Computed values

| Compound | System | Method | Remark | Result |
|---|---|---|---|---|
| a free-standing (001) film of 6 cation layers cut from antipolar orthorhombic (Pbca) HfO2 | indexed on a 10.0 × 5.2 × 5.0 Å cell, with 2 H2O taken up on each face per 52 Å² cell | r2SCAN+rVV10 | not checked against measurements; sensitive to the arrangement of H | mean d(cation–OH) for OH bonded to 2 cations on the face with higher E_vac 2.17 Å; average net Bader charge of OH with 2 cation neighbors at the higher-vacuum-level surface -0.68 e |
| free-standing Hf0.5Zr0.5O2 slab (parent phase: monoclinic P21/c, orientation: (001), cation layers: 6) | Hf/Zr in alternate layers, double-sided adsorption, 2 H2O per side, cell area 27 Å² | r2SCAN+rVV10 | not checked against measurements; sensitive to the arrangement of H | average cation–OH bond length for OH coordinated to 2 cations on the lower-vacuum-level face 2.18 Å; average Bader charge of OH bridging 2 cations on the termination with the lower vacuum level -0.70 e; ⟨d(H2O–cation)⟩ for H2O bound to 1 cation (lower-vacuum-level surface) 2.34 Å; mean Bader charge on H2O coordinated to 1 cation on the lower-vacuum-level side 0.02 e |